First-principles data

hexagonal La2O3 (P-3m1), Y on La's site next to Y on La's site, charge -1, spin 1/2, about C1 symmetry, nucleus: O with 1 Y at 2.27 Å and 3 La at 2.33 to 2.46 Å, 4.62 Å from the atom with the most spin
functional: DD-PBE0 on HSE06 geometries
remark: the defect's images may have set the spin's place
isotropic ¹⁷O hyperfine coupling a: -2.40 MHz
axial ¹⁷O hyperfine coupling b (A∥ = a + 2b): -3.33 MHz
quadrupole coupling eQVzz/h of ¹⁷O: 0.92 MHz
net spin on the atom (in its Voronoi cell): 0.058 electrons

Ca+Sn co-substituted AlN in the zinc blende structure (cation site fractions: Ca 16.7%, Sn 16.7%), unstressed, disorder represented by a single Al₃₂Ca₈Sn₈N₄₈ quasirandom cell
functional: DFT (r2SCAN)
remark: not checked against measurements
energy relative to the wurtzite phase: 37.8 meV per formula unit

a-In–Ga–Zn–O with cation ratio In:Ga:Zn = 1:3:2, In atom (neighbours O at 2.09, 2.09, 2.14, 2.18 and 2.21 Å; nearest metal Ga at 3.25 Å; 2.48 Å from the defect) at interstitial H (charge +1; as a hydroxyl; nearest metals Zn at 2.4 Å, In at 2.5 Å, Zn at 2.6 Å, Ga at 2.8 Å and Zn at 3.5 Å)
functional: LAK on r2SCAN geometries
remark: such values missed their lab check, which had only other elements; a learned potential made the glass
quadrupole coupling C_Q of ¹¹⁵In: 224 MHz
field-gradient asymmetry η: 0.08

β-Ga2O3 (C2/m), K on Ga's site, on the Ga site with 4 O neighbours at a mean 1.84 Å, net spin 4 μB at charge +2 and 3 μB at charge +1, in a metastable form at charge +1
functional: DD-r2SCAN
remark: the same atoms are lower as another defect; the spin is unsure; the host also self-traps holes; such values missed their lab check
vertical photoionization energy (hole release from charge +2): 2.44 eV

SiClCH₃* dissociation to SiCH₃* and Cl* on C54-phase TiSi₂(131) with mixed Si/Ti termination (indexed with a < b < c)
functional: RPBE//rev-vdW-DF2
remark: not checked against measurements
reaction energy (each species adsorbed separately): -1.07 eV

gaseous (SiMeCl2)2, name: 1,1,2,2-tetrachloro-1,2-dimethyldisilane
functional: binary-encounter-Bethe (BEB) theory on G0W0 levels//ωB97X-D3(BJ)
remark: not checked against measurements
total electron-impact ionization cross section at 100 eV: 24.5 Å²
total electron-impact ionization cross section at 200 eV: 18.8 Å²
total electron-impact ionization cross section at 500 eV: 10.7 Å²
total electron-impact ionization cross section at 1000 eV: 6.37 Å²

clean (001) facet of m-HfO₂, etch step SF6(g) → 2 F (each on 2 Hf) + SF4 (on 1 O), with the surface's O-Hf formed, and Hf-O parted (SF6 breaking its S-F bond), in-plane supercell area: 1.06 nm2
functional: r2SCAN+rVV10
remark: not checked against measurements; the surface is metastable, as it has a lower form
adsorption energy before reaction (negative if bound): -0.45 eV
reaction energy (from the separated reactants to the product): -3.66 eV

pristine (001) surface of β-Mo₂N, ordered monolayer of the thiol C4H10S (R-SH → RS* + ½ H2, R = butyl), molecules packed at 5.54 per nm², 1 to a cell
functional: rev-vdW-DF2
remark: this kind of calculation missed its lab check; r2SCAN+rVV10's magnetism here may be an artefact
monolayer thickness (from the uncoated surface's top atom to the molecules', not counting H): 6.5 Å

a single Mo adatom on Pt(111) with a quarter monolayer of N
functional: r2SCAN+rVV10
remark: the program warned about an electronic state; the added element's arrangement is assumed
distance to the nearest N atom (at the easiest hop's saddle): 1.74 Å
height above the clean surface's outermost atom (at the easiest hop's saddle): 0.80 Å
Bader charge (at the easiest hop's saddle): 1.42 e
magnitude of its Hirshfeld spin moment (at the easiest hop's saddle): 0.78 μB

polar Pca2₁ phase of Hf₀.₅Zr₀.₅O₂ with 12.5 cat.% Y and 6.25 cat.% Mo, unstressed, disorder represented by a single Hf₁₃Zr₁₃Y₄Mo₂O₆₄ quasirandom cell
functional: DFT (PBEsol)
remark: not checked against measurements
lattice constant a: 5.279 Å
lattice constant b: 5.068 Å
lattice constant c: 5.087 Å

SiO₂(101) (α-cristobalite) with 4.9 Si-H per nm², O atom (in C2H5O2; bonded to H and C; donating an H bond to O) of reacted acetic acid (turned into C2H5O2 (with H from the slab, on Si)), areal coverage of 0.61 per square nanometer
functional: r2SCAN+rVV10
remark: other products may be lower
bond length O-H: 0.97 Å
bond length O-C: 1.40 Å
hydrogen-bond length from H to its acceptor (donated to O): 2.25 Å
height above the adsorbate-free surface's top heavy atom: 1.8 Å

4H-SiC(0001), with one H on each top Si atom, recoil ejection of C from the surface, kick 50° from the outward normal at a random open azimuth to the C atom, which has 4 C-Si bonds to the surface and lies 2.10 Å below the highest atom, 0.98 nm² cell at 0 K
functional: DFT (r2SCAN)
remark: not checked against measurements
frozen-atom removal energy (to take neutral C far away with every atom frozen): 13.23 eV